4H-SiC, vanadium on the silicon site complexed with magnesium on the silicon site, 4H polytype, charge -2, spin 1/2, on the quasi-cubic site of Si and the quasi-cubic site of Si, about C1 symmetry, nucleus: Si with 4 C at 1.86 to 1.89 Å, 3.07 Å from the atom with the most spin, mean of 2 alike
functional: PBEsol on HSE06 geometries
remark: the isotropic part lacks core polarization
isotropic hyperfine constant a(²⁹Si): -46.9 MHz
silicon-29 dipolar hyperfine coupling constant (A∥ − A_iso)/2: -1.63 MHz